Calculated properties

Task: estimate the DFT (PBEsol) result for a supported Sn cluster of 4 atoms on α-SiO2(101) (cristobalite) with 4.9 single SiOH/nm² (lowest form found, unreacted with the surface) (remark: the same calculation in r2SCAN+rVV10 missed its lab check; may include a change of the surface itself).
Answer: single-atom removal energy, referenced to an isolated adatom on the surface 3.39 eV

Q: What does rev-vdW-DF2 give for Ag_6 on Si(111):CH3, one CH3 per outermost Si atom (lowest form found, unreacted with the surface) (remark: the same calculation in r2SCAN+rVV10 missed its lab check; the program warned about an electronic state)?
A: The single-atom removal energy, referenced to an isolated adatom on the surface is 2.25 eV.